DFT results

Crystal; Space group; Case; Functional; Remark; Formation enthalpy [eV]
YMn7O12; Im-3; neutral Mn vacancy (4-fold site), 40-atom cell, from the pure elements; HSE06 hybrid DFT; "not the ground state; doubtful: it includes the strain energy of another functional's geometry"; 4.42
Ca3Ga3Si; P-1, No. 2; neutral point defect V(Ga) (next to 2 Ga), vs. pure elements, 28 atoms/cell; PET-OMat-S (machine-learned potential); -; 1.24
In6AlP5Sb2; R3m; neutral Sb vacancy (next to 1 Al and 3 In), 42-atom cell, from the pure elements; DFT-LDA; doubtful: it includes the strain energy of another functional's geometry; 1.83
Y3PdZn3Si2; P31m, No. 157; neutral point defect V(Si), vs. pure elements, 27 atoms/cell; DFT (PBEsol); -; 2.38
Ta2NbWC2; P3m1; neutral W interstitial, 24-atom cell, from the pure elements; DFT (PBEsol); -; 8.51
MgY2GeO6; R-3, No. 148; neutral point defect V(Ge), vs. pure elements, 40 atoms/cell; HSE06 hybrid DFT; doubtful: it includes the strain energy of another functional's geometry; 11.81
ordered Si3.5Ge2.5C; C2, No. 5; neutral point defect V(C), vs. pure elements, 56 atoms/cell; r2SCAN meta-GGA; -; 2.31
Ba2Au3Cu; Fmmm, No. 69; neutral point defect V(Cu), vs. pure elements, 36 atoms/cell; PET-OMAD-S (machine-learned potential); -; -0.06
Mg13Co; C2/m, No. 12; neutral point defect V(Mg) (site 2 of 5), 28-site supercell, μ_Mg at the Mg-rich limit; PET-OMat-S (machine-learned potential); -; 0.79
In2AlPSb2; Cm, No. 8; neutral point defect V(Sb) (site 1 of 4), vs. pure elements, 36 atoms/cell; r2SCAN+D4; -; 2.34
Y12In3Al; P4/mmm; neutral Y vacancy (site 1 of 5), 32-atom cell, from the pure elements; DFT (PBEsol); -; 1.45
Cu3SbSe4; P-43m, No. 215; neutral point defect V(Cu), vs. pure elements, 32 atoms/cell; PET-OMat-S (machine-learned potential); -; 0.62